Relaxed structures from a DFT study of the reaction SiH4* → SiH3* + H* on Ni-terminated δ-Ni2Si(100) (axes b < a < c) precovered with 2.9 CH2CHCH2 per nm²

They can include metastable forms and reference structures, such as a clean host or a free molecule. Learned potentials proposed many of the starting structures, and made any amorphous part.

A slab (C9H15Ni48Si24), relaxed in rev-vdW-DF2 with the first 32 atoms held:
96
Lattice="10.2355 0 0 -0.551 10.2207 0 0 0 22.5" pbc="T T F"
Ni 0.311 1.679 6
Ni 7.85 4.234 6
Ni 5.154 6.789 6
Ni 2.457 9.344 6
Ni 4.737 0.949 6.646
Ni 2.041 3.504 6.646
Ni 9.58 6.059 6.646
Ni 6.883 8.614 6.646
Si 9.008 0.055 6.872
Si 6.311 2.61 6.872
Si 3.615 5.165 6.872
Si 0.918 7.72 6.872
Si 2.542 1.332 7.232
Si -0.155 3.887 7.232
Si 7.384 6.443 7.232
Si 4.687 8.998 7.232
Ni 8.507 2.226 7.459
Ni 5.81 4.782 7.459
Ni 3.114 7.337 7.459
Ni 0.417 9.892 7.459
Ni 6.777 0.401 8.104
Ni 4.081 2.956 8.104
Ni 1.384 5.511 8.104
Ni 8.923 8.067 8.104
Ni 0.762 2.154 8.508
Ni 8.3 4.709 8.508
Ni 5.604 7.264 8.508
Ni 2.907 9.819 8.508
Ni 9.268 0.329 9.154
Ni 6.571 2.884 9.154
Ni 3.874 5.439 9.154
Ni 1.178 7.994 9.154
Si 4.989 1.219 9.33
Si 9.823 6.333 9.336
Si 7.137 8.88 9.332
Si 2.304 3.764 9.354
Si 3.357 7.588 9.745
Si 8.75 2.485 9.784
Si 6.044 5.021 9.767
Si 0.646 10.144 9.757
Ni 0.108 4.164 9.921
Ni 4.931 9.253 9.906
Ni 2.77 1.568 9.968
Ni 7.604 6.681 9.965
Ni 7.201 0.849 10.521
Ni 9.287 8.501 10.543
Ni 4.487 3.35 10.557
Ni 1.853 5.988 10.628
Ni 0.375 1.791 11.045
Ni 7.951 4.307 11.044
Ni 5.152 6.86 11.038
Ni 2.539 9.349 11.026
Ni 4.717 0.951 11.569
Ni 2.054 3.492 11.606
Ni 9.565 6.075 11.582
Ni 6.888 8.575 11.575
Si 0.897 7.704 11.988
Ni 5.814 4.755 12.084
Si 3.59 5.14 12.078
Ni 0.397 9.903 12.067
Si 8.949 0.027 12.19
Ni 8.511 2.236 12.233
Si 6.28 2.548 12.225
Si 4.702 9.002 12.229
Si -0.125 3.927 12.27
Si 2.559 1.29 12.363
Si 7.365 6.434 12.379
Ni 3.119 7.348 12.512
Ni 6.768 0.383 12.858
Ni 4.132 3.04 12.976
Ni 1.395 5.536 13.031
Ni 9.021 8.137 12.95
C 2.575 1.048 14.318
C 7.274 6.42 14.348
H 3.25 0.206 14.526
C 3.241 7.39 14.523
H 6.359 6.963 14.631
H 1.573 0.858 14.729
C 3.126 2.372 14.711
H 7.245 5.389 14.73
C 8.523 7.147 14.72
H 4.071 6.734 14.814
C 1.915 6.864 14.752
H 1.112 7.605 14.814
H 3.389 8.43 14.833
H 2.369 3.138 14.875
H 9.39 6.518 14.932
C 8.612 8.518 14.948
C 4.458 2.665 14.988
C 1.615 5.518 15.046
H 7.706 9.125 15.024
H 5.194 1.864 15.096
H 2.454 4.879 15.327
H 4.721 3.622 15.448
H 9.509 8.944 15.403
H 0.664 5.268 15.522
